Calculated properties

Q: What does PBE0-1/3 give for BaMgAsBr [P4/nmm]?
A: The theoretical direct gap E_g,dir is 3.176 eV.

Task: estimate the HSE result for CaHN [#107] (at the lattice parameters of SrHN).
Answer: theoretical direct gap E_g,dir 2.625 eV

Task: estimate the HSE result for Ca2ZnAsSb [#36].
Answer: theoretical direct gap E_g,dir 1.174 eV

Q: What does HSE give for Ti2Pt2PbSi [#160] (at the lattice parameters of Ti2Pt2GeSi)?
A: The theoretical direct gap E_g,dir is 1.695 eV.